LaAuSb<sub>2</sub> (P4/nmm, no. 129) by DFT-LDA => bulk elastic modulus 80 GPa
Na4UPu3S8 (R-3m) by r2SCAN meta-GGA => 6d orbital population per U atom (occupied states) 2.1, 5f orbital population per U atom (occupied states) 3.1, mean energy of the filled uranium 5f states measured from the valence band edge -0.51 eV, 6d orbital population per Pu atom (occupied states) 2.0, 5f orbital population per Pu atom (occupied states) 5.4, mean energy of the filled plutonium 5f states measured from the valence band edge -1.04 eV
YScO<sub>3</sub> (P6<sub>3</sub>cm, no. 185), holes by r2SCAN + spin-orbit coupling => maximum PF/τ at 900 K 25 ×10¹⁰ W/(m K² s)
bilayer manganite Ca<sub>2</sub>LaMn<sub>2</sub>O<sub>7</sub> by r2SCAN meta-GGA => Curie temperature T<sub>C</sub> 253 K, T<sub>MFA</sub> 405 K, T<sub>CW</sub> 405 K, bandwidth of spin-wave excitations 96 meV, magnon stiffness constant D 98 meV Å², magnetic exchange stiffness (A<sub>ex</sub>) 1.9 pJ/m [measured: Curie temperature 231 K (layered perovskite, approximate)]
CaPdP2O7 (Imma), Cl on O's site, site 16j at 0.22 0.14 0.44, in the growth that favours it most by r2SCAN with HSE06 band edges => formation energy in the -1 charge state with the Fermi level at the valence band maximum 4.69 eV
FeNiB (Pnma, no. 62) by r2SCAN + spin-orbit coupling => magnetic anisotropy constant K 0.27 MJ/m³, MCA energy 0.046 meV per magnetic atom, anisotropy field B<sub>a</sub> 0.56 T, magnetic hardness parameter 0.48, theoretical maximum energy product 290 kJ/m³
AuV<sub>2</sub>O<sub>6</sub> (Ibam, no. 72) by r2SCAN+U shifted to the HSE06 gap => absorption coefficient at 589 nm from direct transitions 1.6 per μm
UMo<sub>13</sub>P<sub>9</sub> (P-6m2, no. 187) by r2SCAN meta-GGA => real part of the relative permittivity at 633 nm 0.50
NaH<sub>6</sub>TeO<sub>6</sub>F (R3, no. 146) by r2SCAN+rVV10 => rms vibrational amplitude of sodium in the c direction at 298 K 0.143 Å, square root of the mean-square displacement (MSD) of Na along an axis normal to c at 298 K 0.117 Å, rms vibrational amplitude of hydrogen in the c direction at 298 K 0.153 Å, square root of the mean-square displacement (MSD) of H along an axis normal to c at 298 K 0.156 Å, rms vibrational amplitude of tellurium in the c direction at 298 K 0.078 Å, square root of the mean-square displacement (MSD) of Te along an axis normal to c at 298 K 0.089 Å
Y<sub>3</sub>ONS<sub>2</sub> (C2/m, no. 12), F replacing S, 4i site at (0.22, 0, 0.15), under the growth conditions most favorable for the defect by r2SCAN with HSE06 band edges (remark: further charges may be stable) => formation energy in the +1 charge state with the Fermi level at the valence band maximum -1.53 eV, formation energy in the 0 charge state with the Fermi level at the valence band maximum 1.63 eV
Hf<sub>0.3333</sub>O<sub>0.6667</sub> glass, Fe replacing Hf, avg. over sites by HSE06 hybrid DFT (remark: this method failed its lab check; a learned potential made the glass) => (-/0) CTL above the VBM 1.29 eV, (-/0) CTL below the CBM 4.32 eV, (2-/-) CTL above the VBM 3.43 eV, (2-/-) CTL below the CBM 2.18 eV
Bi3InO6 (R-3), interstitial In by r2SCAN with HSE06 band edges (remark: further charges may be stable) => classical barrier for electron capture by multiphonon emission at a center of charge +2 0.14 eV
ScFe<sub>6</sub>Ge<sub>6</sub> (P6/mmm, no. 191) by r2SCAN + spin-orbit coupling => magnetic anisotropy constant K -0.32 MJ/m³, MCA energy -0.059 meV per magnetic atom
MoPd<sub>4</sub>Au (Pmmm, no. 47) by r2SCAN meta-GGA => unsigned quadrupole coupling constant (QCC) of Au 32.4 MHz, highest Au NQR frequency 16.2 MHz
FrPtSb (P2<sub>1</sub>/c, no. 14) by r2SCAN+rVV10 => V<sub>zz</sub> at the Pt nucleus -21.7 ×10²¹ V/m², electric field gradient asymmetry η at the platinum nucleus 0.57
NiAuGa2Te4 (I-4), 197Au Mössbauer spectrum by r2SCAN+rVV10 => ΔE<sub>Q</sub>(Au) 0.10 mm/s, V<sub>zz</sub> at the Au nucleus 0.93 ×10²¹ V/m², electric field gradient asymmetry η at the gold nucleus 0.52